DFT results

clean amorphous Al2O3 surface, reaction Al* + WF6(g) → [1 W in Al's place, with 3 F adsorbed]* + AlF3(g) at a top Al atom (originally bonded to 3 O), 1.11 nm² supercell by r2SCAN+rVV10 (remark: not checked against measurements; one patch of a glass that a learned potential made) → reaction energy of the conversion -2.95 eV